{"compound": "α-As2Te3", "space_group": "C2/m", "system": "C on As's site, on the 4i site with 3 Te neighbours at a mean 2.67 Å", "method": "r2SCAN+rVV10", "nearest-neighbor C-Te distance (charge state +1) [Å]": 2.05, "off-center displacement of C (charge state +1) [Å]": 0.90, "nearest-neighbor C-Te distance (charge state 0) [Å]": 2.08, "off-center displacement of C (charge state 0) [Å]": 0.81, "nearest-neighbor C-Te distance (charge state -1) [Å]": 2.11, "off-center displacement of C (charge state -1) [Å]": 0.70}